Simulation summary

r²SCAN gives C at the coincidence interface of Mo(110) with Ti(0001) (one solute atom per 1.05 nm², matched at 15:14 surface cells, rotated by 0.4°, Ti strained by 1.4% and -0.6%) (remark: this method missed its lab check; an idealized interface, with no sites tried inside the Ti; the partner has distorted; the host has moments that may be an artifact) a Rice-Wang change in work of separation per solute atom, solute on the Ti fracture surface (negative if embrittling) of 0.66 eV and an areal change in interface separation energy caused by the solute, solute left on the Ti surface of 0.10 J/m^2.
RPBE gives Sn solute at the Σ7(21-30)[0001] STGB in hcp Ru (one solute atom per 0.61 nm²) (remark: only its sign in r2SCAN was checked against measurements; the host has moments that may be an artifact) a Rice-Wang change in cleavage work per impurity atom (negative when embrittling), impurity at its minimum-energy site on either cleaved surface of -1.33 eV.
RPBE predicts that Zr at the coincidence interface of Ru(0001) with β-Si3N4(0001) (one solute atom per 1.58 nm², matched at 25:3 surface cells, rotated by 30°, Si3N4 strained by 2.6% and 2.6%) (remark: the same calculation in r2SCAN missed its lab check; an idealized interface, with no sites tried inside the Si3N4; includes a transfer of charge that parted faces wouldn't have) has a ΔW_sep per solute atom (Rice-Wang), solute on the Si3N4 fracture surface, negative for embrittlement of 0.79 eV.
r2SCAN+rVV10 gives O-doped Rh(111)/bilayer graphene coincidence interface (one solute atom per 0.81 nm², matched at 13:16 surface cells, rotated by 13.9°, graphene strained by -1.6% and -1.6%) (remark: the same calculation in r2SCAN missed its lab check; an idealized interface, with no sites tried inside the graphene; the host has moments that may be an artifact) a Rice-Wang change in work of separation per solute atom, solute on the Rh fracture surface (negative if embrittling) of -0.31 eV and an areal change in interface separation energy caused by the solute, solute left on the Rh surface of -0.06 J/m^2.
PBEsol predicts that F at the bcc Mo Σ9 (221)[1-10] symmetric tilt GB (one solute atom per 0.89 nm²) (remark: only its sign in r2SCAN was checked against measurements) has a Rice-Wang change in cleavage work per impurity atom (negative when embrittling), impurity at its minimum-energy site on either cleaved surface of -3.05 eV.
RPBE predicts that Ta at the Cu/β-Si3N4 coincidence phase boundary, (111) plane of Cu against (0001) plane of β-Si3N4 (one solute atom per 0.50 nm², matched at 9:1 surface cells, rotated by 0°, Si3N4 strained by -0.3% and -0.3%) (remark: the same calculation in r2SCAN missed its lab check; an idealized interface, with no sites tried inside the Si3N4; the fracture surfaces are metastable; the conductor would break within itself first) has a Rice-Wang change in work of separation per solute atom, solute on the Cu fracture surface (negative if embrittling) of 0.76 eV.
r²SCAN gives Cl segregated at the Σ5 (210)[001] symmetric tilt grain boundary in fcc Rh (one solute atom per 0.81 nm²) (remark: only its sign was checked against measurements; the host has moments that may be an artifact) a Rice-Wang embrittlement energy per solute atom, signed negative for embrittlers and positive for cohesion enhancers, solute not redistributed after cleavage of -3.46 eV and a change in work of separation per unit area (solute left in its as-cleaved position) of -0.69 J/m^2.
RPBE gives Al at the Ir(111)‖3C-SiC(111) coincidence interface, SiC being Si-terminated (one solute atom per 0.77 nm², matched at 4:3 surface cells, rotated by 30°, SiC strained by 1.9% and 1.9%) (remark: the same calculation in r2SCAN missed its lab check; an idealized interface, with no sites tried inside the SiC; the conductor would break within itself first) a Rice-Wang change in work of separation per solute atom, solute on the Ir fracture surface (negative if embrittling) of -0.07 eV.
r²SCAN predicts that interstitial N at the Σ3 (111)[1-10] symmetric tilt grain boundary in fluorite NiSi2 (one solute atom per 0.88 nm²) (remark: not checked against measurements) has a Rice-Wang change in cleavage work per impurity atom (negative when embrittling), impurity at its minimum-energy site on either cleaved surface of 0.01 eV, a Δ(2γ_int), solute at its most stable site on either fracture surface of 0.00 J/m^2 and an E(solute at its most stable site on either fracture surface) − E(solute on an interstitial site in bulk NiSi2) of -0.80 eV.
r²SCAN gives interstitial F at the coincidence interface of tetragonal MoSi2(110) with Ti(0001) (one solute atom per 0.71 nm², matched at 4:9 surface cells, rotated by 0.1°, Ti strained by 2.8% and 2.5%) (remark: this method missed its lab check; an idealized interface, with no sites tried inside the Ti; the conductor would break within itself first) a ΔW_sep per solute atom (Rice-Wang), solute on the MoSi2 fracture surface, negative for embrittlement of -0.32 eV and a change in ideal work of separation per unit area on solute segregation, solute remaining on the MoSi2 surface of -0.07 J/m^2.
RPBE gives Co at the Σ13 (320)[001] symmetric tilt grain boundary in fcc Cu (one solute atom per 0.69 nm²) (remark: only its sign in r2SCAN was checked against measurements) a Rice-Wang embrittlement energy per solute atom, signed negative for embrittlers and positive for cohesion enhancers, solute not redistributed after cleavage of 0.30 eV.
RPBE gives Mn at the Σ9 (221)[1-10] symmetric tilt grain boundary in fcc Ir (one solute atom per 0.89 nm²) (remark: only its sign in r2SCAN was checked against measurements) a Rice-Wang change in cleavage work per impurity atom (negative when embrittling), impurity at its minimum-energy site on either cleaved surface of -0.18 eV.
RPBE predicts that N at the coincidence interface of Ru(0001) with bcc Ta(110) (one solute atom per 0.76 nm², matched at 6:5 surface cells, rotated by 19.5°, Ta strained by 0.2% and -1.8%) (remark: the same calculation in r2SCAN missed its lab check; an idealized interface, with no sites tried inside the Ta; the conductor would break within itself first) has a Rice-Wang change in work of separation per solute atom, solute on the Ta fracture surface (negative if embrittling) of -1.19 eV.
r²SCAN predicts that S on the Al site at the coincidence interface between NiAl(110) and Si-terminated 3C-SiC(111) (one solute atom per 1.16 nm², matched at 10:14 surface cells, rotated by 10.9°, SiC strained by 1.4% and -0.6%) (remark: this method missed its lab check; an idealized interface, with no sites tried inside the SiC; includes a transfer of charge that parted faces wouldn't have) has a ΔW_sep per solute atom (Rice-Wang), solute on the SiC fracture surface, negative for embrittlement of -0.74 eV and a change in ideal work of separation per unit area on solute segregation, solute remaining on the SiC surface of -0.10 J/m^2.
RPBE gives Re at the Mo(110)/α-quartz SiO2(0001) coincidence interface with O-terminated SiO2 (one solute atom per 1.19 nm², matched at 17:6 surface cells, rotated by 4.7°, SiO2 strained by -0.9% and -4.3%) (remark: the same calculation in r2SCAN missed its lab check; an idealized interface, with no sites tried inside the SiO2; the partner has distorted; the conductor would break within itself first; the fracture surfaces are metastable; the bare oxygen-rich face may have a lower form) a Rice-Wang change in work of separation per solute atom, solute on the Mo fracture surface (negative if embrittling) of 0.03 eV.
RPBE predicts that Si substituting for Ru at the Σ3 (112)[1-10] symmetric tilt grain boundary in CsCl-type RuAl (one solute atom per 0.87 nm²) (remark: not checked against measurements) has a Rice-Wang change in cleavage work per impurity atom (negative when embrittling), impurity at its minimum-energy site on either cleaved surface of -2.05 eV.
PBEsol gives C substituting for Si at the coincidence interface of B20 CoSi(001) with N-terminated TiN(111) (one solute atom per 1.15 nm², matched at 6:15 surface cells, rotated by 0°, TiN strained by 1.5% and -2.4%) (remark: the same calculation in r2SCAN missed its lab check; an idealized interface, with no sites tried inside the TiN; the interface was relaxed in a higher electronic state) a ΔW_sep per solute atom (Rice-Wang), solute on the CoSi fracture surface, negative for embrittlement of 0.10 eV.
r²SCAN predicts that F at the coincidence interface of Mo(110) with N-terminated WC-type TaN(0001) (one solute atom per 1.05 nm², matched at 15:14 surface cells, rotated by 0.4°, TaN strained by 1.4% and -0.7%) (remark: this method missed its lab check; an idealized interface, with no sites tried inside the TaN; the fracture surfaces are metastable; the host has moments that may be an artifact) has a Rice-Wang change in work of separation per solute atom, solute on the Mo fracture surface (negative if embrittling) of -3.70 eV and an areal change in interface separation energy caused by the solute, solute left on the Mo surface of -0.56 J/m^2.
PBEsol gives C at the Mo(110)/α-Al2O3(0001) coincidence interface with Al-terminated α-Al2O3 (one solute atom per 0.77 nm², matched at 11:4 surface cells, rotated by 7.1°, Al2O3 strained by 2.4% and -3.9%) (remark: the same calculation in r2SCAN missed its lab check; an idealized interface, with no sites tried inside the Al2O3; the cell's two interfaces act on each other across the thin layer) a Rice-Wang change in work of separation per solute atom, solute on the Mo fracture surface (negative if embrittling) of 0.12 eV.
RPBE gives Mn at the coincidence interface of Cu(001) with TiN(001) (one solute atom per 0.83 nm², matched at 13:9 surface cells, rotated by 33.7°, TiN strained by 1.5% and 1.5%) (remark: the same calculation in r2SCAN missed its lab check; an idealized interface, with no sites tried inside the TiN) a ΔW_sep per solute atom (Rice-Wang), solute on the TiN fracture surface, negative for embrittlement of 2.39 eV.
r²SCAN gives Cl substituting for Ti at the coincidence interface of C54 TiSi2(001) with bcc Ta(110) (one solute atom per 1.18 nm², matched at 6:15 surface cells, rotated by 10.7°, Ta strained by 1.6% and 0.2%, with a the shortest axis and c the longest) (remark: this method missed its lab check; an idealized interface, with no sites tried inside the Ta; the conductor would break within itself first) a Rice-Wang change in work of separation per solute atom, solute on the Ta fracture surface (negative if embrittling) of -3.92 eV and an areal change in interface separation energy caused by the solute, solute left on the Ta surface of -0.53 J/m^2.
PBEsol predicts that Ti at the Mo(110)/N-terminated wurtzite AlN(000-1) coincidence interface (one solute atom per 0.84 nm², matched at 6:5 surface cells, rotated by 19.5°, AlN strained by 1.4% and -0.6%) (remark: the same calculation in r2SCAN missed its lab check; an idealized interface, with no sites tried inside the AlN; includes a transfer of charge that parted faces wouldn't have) has a ΔW_sep per solute atom (Rice-Wang), solute on the AlN fracture surface, negative for embrittlement of -4.98 eV.
RPBE predicts that Ti substituting for Co at the Σ11 (113)[1-10] symmetric tilt grain boundary in fluorite CoSi2 (one solute atom per 0.94 nm²) (remark: not checked against measurements; the fracture surfaces are metastable) has a Rice-Wang embrittlement energy per solute atom, signed negative for embrittlers and positive for cohesion enhancers, solute not redistributed after cleavage of -0.61 eV.
RPBE predicts that S substituting for Co at the coincidence interface of Si-terminated CoSi2(111) with bcc Ta(110) (one solute atom per 1.22 nm², matched at 5:8 surface cells, rotated by 24.7°, Ta strained by 0.5% and -1.5%) (remark: the same calculation in r2SCAN missed its lab check; an idealized interface, with no sites tried inside the Ta; the conductor would break within itself first) has a ΔW_sep per solute atom (Rice-Wang), solute on the CoSi2 fracture surface, negative for embrittlement of -1.76 eV.
RPBE gives S substituting for Co at the coincidence interface of Si-terminated CoSi2(111) with Ta-terminated WC-type TaN(0001) (one solute atom per 0.86 nm², matched at 7:12 surface cells, rotated by 10.9°, TaN strained by -2.2% and -2.2%) (remark: the same calculation in r2SCAN missed its lab check; an idealized interface, with no sites tried inside the TaN; the conductor would break within itself first) a ΔW_sep per solute atom (Rice-Wang), solute on the CoSi2 fracture surface, negative for embrittlement of -1.95 eV.
PBEsol predicts that the Σ5 (310)[001] symmetric tilt coincidence-site-lattice boundary in CsCl-type NiAl with P occupying the Ni site (one solute atom per 0.78 nm²) (remark: not checked against measurements) has a Rice-Wang change in cleavage work per impurity atom (negative when embrittling), impurity at its minimum-energy site on either cleaved surface of -1.33 eV.
RPBE gives Cl-for-Mo substitution at the (103)[010] symmetric tilt grain boundary in MoSi2 with the C11b structure (one solute atom per 0.99 nm²) (remark: not checked against measurements) a Rice-Wang embrittlement energy per solute atom, signed negative for embrittlers and positive for cohesion enhancers, solute not redistributed after cleavage of -5.59 eV.
PBEsol gives B at the coincidence boundary between Cu (111) and Ru (0001) (one solute atom per 0.72 nm², matched at 13:12 surface cells, rotated by 16.1°, Ru strained by -2.7% and -2.7%) (remark: the same calculation in r2SCAN missed its lab check; an idealized interface, with no sites tried inside the Ru; the conductor would break within itself first) a Rice-Wang change in work of separation per solute atom, solute on the Cu fracture surface (negative if embrittling) of 1.30 eV.
PBEsol predicts that interstitial F at the coincidence interface of C54 TiSi2(001) with Si-terminated 3C-SiC(111) (one solute atom per 0.59 nm², matched at 3:7 surface cells, rotated by 10.7°, SiC strained by 1.6% and 1%, with a the shortest axis and c the longest) (remark: the same calculation in r2SCAN missed its lab check; an idealized interface, with no sites tried inside the SiC) has a ΔW_sep per solute atom (Rice-Wang), solute on the TiSi2 fracture surface, negative for embrittlement of -2.70 eV.
PBEsol predicts that Cl substituting for Al at the coincidence interface of NiAl(110) with bcc Ta(110) (one solute atom per 0.70 nm², matched at 2:3 surface cells, rotated by 0°, Ta strained by 0.1% and 0.1%) (remark: the same calculation in r2SCAN missed its lab check; an idealized interface, with no sites tried inside the Ta; the conductor would break within itself first) has a Rice-Wang change in work of separation per solute atom, solute on the Ta fracture surface (negative if embrittling) of -2.82 eV.
PBEsol predicts that interstitial N at the coincidence interface of Al3Sc(111) with Si-terminated 3C-SiC(111) (one solute atom per 1.16 nm², matched at 4:13 surface cells, rotated by 13.9°, SiC strained by 4.1% and 4.1%) (remark: the same calculation in r2SCAN missed its lab check; an idealized interface, with no sites tried inside the SiC; the conductor would break within itself first; includes a transfer of charge that parted faces wouldn't have) has a ΔW_sep per solute atom (Rice-Wang), solute on the SiC fracture surface, negative for embrittlement of 0.79 eV.
PBEsol gives Pd at the coincidence-site-lattice interface Cu(111)/bcc Ta(110) (one solute atom per 0.78 nm², matched at 14:10 surface cells, rotated by 10.2°, Ta strained by 3.1% and -2.7%) (remark: the same calculation in r2SCAN missed its lab check; an idealized interface, with no sites tried inside the Ta; the conductor would break within itself first) a Rice-Wang change in work of separation per solute atom, solute on the Ta fracture surface (negative if embrittling) of -0.17 eV.